MgZnO2 (R-3m, No. 166) by PBEsol → calculated electronic band gap 2.58 eV; vs experiment: Mg0.5Zn0.5O (alloy): band gap 4.5 eV (film, metastable solid solution)
titania (P3_121, No. 152), in the SnO2 lattice by PBEsol0 → calculated minimum direct band gap 6.092 eV; vs experiment: unstrained TiO2 (anatase, I41/amd): smallest direct gap 3.5 eV
Hg2FI (I4mm) by r2SCAN → density 7.412 g/cm³, mean distance to the closest neighbouring atom 2.373 Å, lattice parameter a 4.747 Å, unit-cell parameter c 10.88 Å, average distance from the F site to its first coordination shell 2.104 Å
GeSi2O6 (C2, No. 5), +2% strain applied along the [001] axis by PET-OMAD-S (machine-learned potential) (remark: without LO-TO splitting) → top zone-centre optical mode 1091 cm-1